First-principles data

r2SCAN meta-GGA gives HfTi5C4N2 [P3m1] a shear modulus μ of 206 GPa and an elastic modulus of 491 GPa.
r2SCAN meta-GGA gives the orthorhombic Cu2Ti2GeSi(112) surface [Pmn2_1] a surface energy of 1.8 J m⁻².
r2SCAN+rVV10 gives HfTi2O6 [P321] a particle elongation (Gibbs–Wulff construction) of 1, an equilibrium morphology flatness of 1.05, an area-averaged γ of the equilibrium crystal shape (ECS) of 1.45 J m⁻², a formation energy at a particle size of 5 nm of -3.399 eV/atom and a sphericity of the equilibrium crystal shape of 0.95.
G0W0@r2SCAN (with r2SCAN's spin-orbit coupling added) predicts that orthorhombic gallium orthoarsenate [Cmcm] has a computed G0W0+SOC direct band gap of 5.09 eV and a computed minimum direct gap minus fundamental gap from G0W0 with spin-orbit coupling of 0.13 eV.
r2SCAN+rVV10 predicts that the tetragonal Ru4ThCs2Si2P2(001) surface [I4/mmm] has a surface energy of 0.1 J m⁻².
band alignment (HSE06, as a correction to r2SCAN+rVV10) predicts that the orthorhombic Al2MgSiP4(010) surface [Pmn2_1] (against: water) (remark: about 0.3 eV less on a face of like energy) has a band-edge overpotential for oxygen evolution χ(O₂) at pH 7 (HSE06) of 0.73 eV.
r2SCAN meta-GGA gives the rhombohedral Ir5Co19(0001) surface [R-3m] (slab: large) an E_ads(H) from r2SCAN of -0.30 eV, an E_ads(S) from r2SCAN of -1.24 eV and a difference in adsorption energies (H minus S) at the r²SCAN level of 0.95 eV.
r2SCAN meta-GGA gives BaPbAlTaO6 [F-43m] a total magnetic moment per atom of 0.0 Bohr magnetons per atom.